Simulation summary

Q: What does PBEsol give for Al2O3: the α-Al2O3(0001) surface with 2 Cl and 2 H added, structure ae32b1?
A: The energy from the start is -1.71 eV.

Task: estimate the DFT (r2SCAN) result for ScInO3 (Ibca).
Answer: density 5.51 g/cm³, energy above competing phases 30 meV/atom and cohesive energy 5.81 eV/atom

Task: estimate the PBE-D3(BJ) result for the CAN-structured SiO₂ molecular sieve under 3 bar at 480 K.
Answer: energy above the quartz form 10.4 kJ/mol per T

In the lab, BiSBr (Pnma) shows a density of 6.83 g/cm³ (298 K, X-ray).
Q: What does r2SCAN+rVV10 give for demicheleite-(Br) (BiSBr) (Pnma)?
A: The density is 6.50 g/cm³, the energy above competing phases is -41 meV/atom and the cohesive energy is 3.02 eV/atom.